A-site-ordered perovskite Cu3Fe4HoO12 [No. 204]
functional: r²SCAN+U
remark: without LO-TO splitting
top zone-centre optical mode: 612 cm^-1

BeInLa3S7 [No. 173]
functional: DFT-r2SCAN
remark: without LO-TO splitting
top zone-centre optical mode: 478 cm^-1

O24P6V3W [No. 1]
functional: r²SCAN+U
remark: without LO-TO splitting
top zone-centre optical mode: 1255 cm^-1

InO(OH) (indium oxide hydroxide) [No. 31]
functional: DFT-r2SCAN
remark: without LO-TO splitting
top zone-centre optical mode: 2665 cm^-1

As4Cd2GeSn [No. 82]
functional: r²SCAN+rVV10
remark: without LO-TO splitting
top zone-centre optical mode: 257 cm^-1

InO6TeY [No. 149]
functional: DFT-r2SCAN
remark: without LO-TO splitting
top zone-centre optical mode: 708 cm^-1

CoGa2La3O9 [No. 164]
functional: r²SCAN+U
remark: has imaginary modes; without LO-TO splitting
top zone-centre optical mode: 804 cm^-1

BrFeO2 [No. 13]
functional: r²SCAN+U
remark: has imaginary modes; without LO-TO splitting
top zone-centre optical mode: 566 cm^-1